Simulation summary

HSE06 run on CoGa2O4 (space group Imma), on the r2SCAN+U structure finished: theoretical VBM–CBM gap = 2.6 eV; vs measured: CoGa2O4 (spinel, Fd-3m): optical gap 3.55 eV (single crystal, pseudo-direct, optical absorption)
optB88-vdW run on barringerite (Fe2P) finished: unit cell dimension a = 5.805 angstrom, cell length c = 3.439 angstrom; vs measured: a = 5.865, c = 3.456 Å (Fe2P type)